Calculated properties

At the r2SCAN meta-GGA level, the neutral selenium vacancy (VSe) (site 3 of 5) in Be2Zn3Se5 in #160 (40-atom cell, from the pure elements) shows a formation energy E_f of 3.82 eV.
According to DFT-LDA, a neutral tantalum-on-ruthenium antisite defect (TaRu) in Ta2RuAl3 in #194 (36-atom cell, from the pure elements) (remark: doubtful: it includes the strain energy of another functional's geometry) has a formation energy E_f of 1.88 eV.
According to HSE06 hybrid DFT, the neutral ruthenium vacancy (VRu) (11-fold site) in ZrRu6P4 in #187 (33-atom cell, from the pure elements) (remark: doubtful: it includes the strain energy of another functional's geometry) has a formation energy E_f of 2.06 eV.
At the PET-OMat-S (machine-learned potential) level, the neutral molybdenum vacancy (Vac_Mo) (6-fold site) in Mo2V2S7Te in #156 (36-atom cell, from the pure elements) (remark: doubtful: it includes the strain energy of another functional's geometry) shows a formation energy E_f of 6.16 eV.
According to MACE-MPA-0+D3(BJ) (machine-learned potential), the neutral phosphorus vacancy (VP) (next to 3 Ga and 1 In) in InGa5P3As3 in #25 (24-atom cell, from the pure elements) has a formation energy E_f of 2.46 eV.
According to DFT (PBEsol), the neutral gallium vacancy (VGa) (site 5 of 8) in Ga8PAs4Sb3 in #8 (32-atom cell, from the pure elements) (remark: doubtful) has a formation energy E_f of 2.16 eV.
According to DFT (PBEsol), the neutral aluminum vacancy (VAl) (next to 1 P and 3 Sb) in Al5PSb4 in #82 (40-atom cell, from the pure elements) (remark: doubtful) has a formation energy E_f of 2.81 eV.
According to vdW-DF2, the neutral zinc self-interstitial (Zn_i) in Hf3Pt2PdZnIn2 in #8 (27-atom cell, from the pure elements) (remark: doubtful: it includes the strain energy of another functional's geometry) has a formation energy E_f of 3.95 eV.
According to vdW-DF-cx, a neutral B interstitial in CoAl3 in Cmcm (24-atom cell, Al-rich) (remark: doubtful: it includes the strain energy of another functional's geometry) has a formation energy E_f of 2.25 eV.
According to TM, a neutral palladium-on-gold antisite defect (PdAu) in Sc4Pd2AuAg in #166 (32-atom cell, from the pure elements) (remark: doubtful: it includes the strain energy of another functional's geometry) has a formation energy E_f of -0.20 eV.
According to PET-OMat-S (machine-learned potential), a neutral selenium-on-lead antisite defect (SePb) in MgPbSSe in #187 (32-atom cell, from the pure elements) (remark: doubtful: it includes the strain energy of another functional's geometry) has a formation energy E_f of 2.04 eV.
At the r2SCAN+rVV10 level, a neutral sulfur-on-tungsten antisite defect (SW) (next to 6 Te) in W2STe3 in #31 (24-atom cell, from the pure elements) shows a formation energy E_f of 2.05 eV.
At the GAM level, a neutral Hf vacancy (site 1 of 3) in Hf5Ga2N3 in R-3m (40-atom cell, from the pure elements) (remark: doubtful: it includes the strain energy of another functional's geometry) shows a formation energy E_f of 2.33 eV.
According to DFT (PBEsol), the neutral palladium vacancy (VPd) in ZrPd2Ag in #123 (32-atom cell, from the pure elements) has a formation energy E_f of 2.21 eV.
According to r2SCAN+SOC, the neutral silver vacancy (VAg) in Hf2AgZn2 in #127 (30-atom cell, from the pure elements) (remark: doubtful: it includes the strain energy of another functional's geometry) has a formation energy E_f of 2.22 eV.
According to optB88-vdW, a neutral Hf interstitial in Hf6Ir5Rh in P-1 (24-atom cell, from the pure elements) (remark: doubtful: it includes the strain energy of another functional's geometry) has a formation energy E_f of 5.73 eV.
At the r2SCAN+SOC level, the neutral tin vacancy (VSn) (next to 6 S) in a sheet of TaSn3S6Se2 (36-atom cell, from the pure elements) (remark: doubtful: it includes the strain energy of another functional's geometry) shows a formation energy E_f of 3.03 eV.
At the DFT (PBEsol) level, a neutral Sc vacancy in ScHf4N4 in I4/m (36-atom cell, from the pure elements) shows a formation energy E_f of 2.91 eV.
According to r2SCAN meta-GGA, the neutral palladium vacancy (VPd) in BaLaPd2Sb2 in #164 (24-atom cell, from the pure elements) has a formation energy E_f of 1.14 eV.
At the HSE06 hybrid DFT level, the neutral magnesium vacancy (VMg) (next to 7 Ag and 1 Au) in Mg3AuAg2 in #164 (36-atom cell, from the pure elements) (remark: doubtful: it includes the strain energy of another functional's geometry) shows a formation energy E_f of 1.35 eV.
At the HSE06 hybrid DFT level, the neutral niobium vacancy (VNb) in Ta3NbP4 in #44 (32-atom cell, from the pure elements) (remark: doubtful: it includes the strain energy of another functional's geometry) shows a formation energy E_f of 5.39 eV.
According to r2SCAN+rVV10, the neutral ruthenium vacancy (VRu) in Cs2RuCl5Br in #107 (36-atom cell, from the pure elements) (remark: doubtful: it includes the strain energy of another functional's geometry) has a formation energy E_f of 4.06 eV.
According to SG4, the neutral tungsten vacancy (VW) in TaWMo5 in #107 (35-atom cell, from the pure elements) (remark: doubtful: it includes the strain energy of another functional's geometry) has a formation energy E_f of 4.20 eV.
At the HSE06 hybrid DFT level, the neutral tellurium vacancy (VTe) (site 4 of 5) in CdHg3ZnTe5 in #8 (30-atom cell, from the pure elements) (remark: doubtful: it includes the strain energy of another functional's geometry) shows a formation energy E_f of 2.88 eV.
According to MACE-MPA-0 (machine-learned potential), the neutral titanium vacancy (Vac_Ti) in Ti2VGe6 in #21 (36-atom cell, from the pure elements) has a formation energy E_f of 2.47 eV.
According to SCAN, the neutral arsenic self-interstitial (As_i) in Ca8As5P in #82 (28-atom cell, from the pure elements) (remark: doubtful: it includes the strain energy of another functional's geometry) has a formation energy E_f of 0.07 eV.
At the r2SCAN meta-GGA level, a neutral As vacancy (site 1 of 3) in Al6PAs3Sb2 in P3m1 (48-atom cell, from the pure elements) shows a formation energy E_f of 4.18 eV.
At the r2SCAN meta-GGA level, neutral chlorine at an interstitial site (Cl_i) in ZnN6 in #1 (28-atom cell, Zn-rich) shows a formation energy E_f of 0.83 eV.
According to MS2, a neutral Li interstitial in hexagonal Ge2Bi2Te5 in P-3m1 (36-atom cell, from the pure elements) (remark: doubtful: it includes the strain energy of another functional's geometry) has a formation energy E_f of -1.13 eV.
According to MACE-MPA-0 (machine-learned potential), the neutral zinc vacancy (VZn) in NbPd6Zn in #123 (32-atom cell, from the pure elements) has a formation energy E_f of 2.17 eV.
At the r2SCAN meta-GGA level, a neutral chromium-on-zinc antisite defect (CrZn) in CrCo2Zn2 in #139 (25-atom cell, from the pure elements) (remark: doubtful: the cells may be in different spin or electronic states, so their differences needn't come from the stated change) shows a formation energy E_f of 0.34 eV.
According to WC, a neutral F vacancy in AgF2H in R-3m (32-atom cell, from the pure elements) (remark: doubtful: it includes the strain energy of another functional's geometry) has a formation energy E_f of 3.70 eV.